DFT results

titanium orthosilicate (TiSiO4) [C2] by PBE (remark: doubtful) -> mean electron mass 6.35 m_e
As3 Ca2 Cs3 Rb2 [Imm2] by RPBE -> mean electron mass 0.20 m_e
Ba1 O6 Sc1 Sr1 Ta1 [F-43m] by LDA -> mean electron mass 0.51 m_e
ordered GeTe0.75Se0.25 [R3m] by PBE (remark: doubtful) -> mean electron mass 0.19 m_e
Be1 Cd2 S1 Se2 [Imm2] by PBEsol -> mean electron mass 0.13 m_e
Mg6Al2ScGaO12 [Pm] by RPBE -> mean electron mass 0.35 m_e
β-H2CdO2, atomically thin sheet, N = 2 layers by r2SCAN+D3(BJ) -> mean electron mass 0.36 m_e
Ge2 O4 S2 Sn1 [P1] by r2SCAN -> mean electron mass 0.37 m_e
Pt1 S2 Se2 Sn1 [P2/m], atomically thin sheet, N = 2 layers by GLLB-SC -> mean electron mass 1.21 m_e
Al1 Ga2 Li3 O1 S5 [Cm] by PBEsol (remark: doubtful) -> mean electron mass 0.67 m_e
C2 Si1 Ti1 [P63mc] by PBE -> mean electron mass 0.36 m_e
Bi1 S1 Sb1 Te2 [R3m], atomically thin sheet, N = 2 layers by PBE+D3 -> mean electron mass 0.09 m_e
BiSeI [Pnma] by GLLB-SC -> mean electron mass 0.36 m_e
ordered Ga0.5Al0.5Sb0.5As0.5 [Pm] by PBE+D3(BJ) (remark: doubtful: the gap is so narrow that the bands may be inverted) -> mean electron mass 0.03 m_e
ordered Zn0.5Cd0.5In2S4 [F-43m] by LDA -> mean electron mass 0.10 m_e
Br2 Cs2 I4 Sn1 [I4/mmm] by revPBE -> mean electron mass 0.36 m_e
Ge1 Li1 O5 Ta1 [Pnma] by PBE (remark: doubtful) -> mean electron mass 1.61 m_e
Pt1 S3 Se3 Sn2 [Cm], atomically thin sheet, 1 monolayer by r2SCAN -> mean electron mass 1.00 m_e
ordered Na0.5Li0.5Ta0.5Nb0.5S3 [R3] by LAK -> mean electron mass 0.66 m_e
In1 O8 Sc1 Ta2 [Cm] by r2SCAN -> mean electron mass 1.16 m_e
Ge1 N8 Si4 Zr1 [Pm] by revPBE -> mean electron mass 0.82 m_e
KNa2TaNb2O9 [Pm] by r2SCAN -> mean electron mass 0.50 m_e
ordered Sn0.75Ge0.25S1.5Se0.5 [P1] by r2SCAN -> mean electron mass 0.37 m_e
YSc2In2N5 [Immm] by PBE (remark: doubtful) -> mean electron mass 0.61 m_e